First-principles data

We ran r2SCAN meta-GGA on Hf2GaP (space group No. 63) and found that its density is 10.43 g/cm3, its average nearest-neighbor distance is 2.524 Å, its lattice parameter a is 3.820 Å, its b lattice parameter is 20.29 Å, its c-axis lattice parameter is 3.759 Å and its d_avg (Hf site to first-shell neighbours) is 2.723 Å. We ran PET-OMat-S (machine-learned potential) on HfTi2N2 (space group No. 71) (remark: without LO-TO splitting) and found that its highest phonon wavenumber at q = 0 (without LO–TO splitting) is 582 cm⁻¹. We ran HSE12s+SOC on Ru2AlNi (space group Pmm2) and found that its electronic DOS in a window of about ±0.2 eV centered on the Fermi energy is 0.407 states/eV per atom and its mean Fermi velocity ⟨vF⟩ is 4.886 10⁵ m/s. We ran HSE06 hybrid DFT on GeSb4Se7 (space group No. 164) and found that its calculated bandgap energy is 0.4 eV. We ran BLYP on NbVFe (space group No. 74) and found that its electronic DOS in a window of about ±0.2 eV centered on the Fermi energy is 1.325 states/eV per atom. We ran HSE06 hybrid DFT on MgCd4S5 (space group R3m) (-2.4% biaxial strain in the (11-20) plane) and found that its calculated bandgap energy is 2.3 eV. We ran SCAN on Fe4HfSi3 (space group No. 123) (-3% biaxial strain parallel to (001), zero out-of-plane strain) and found that its strain energy per atom is 43.04 meV atom⁻¹ and its average in-plane normal stress (+ tensile, − compressive) is -21.44 GPa. When NaSbSe2 (space group No. 166) ((11-20) biaxial strain, ε = -0.75%) is calculated with r2SCAN meta-GGA (remark: without LO-TO splitting), the highest phonon wavenumber at q = 0 (without LO–TO splitting) is 194 cm⁻¹.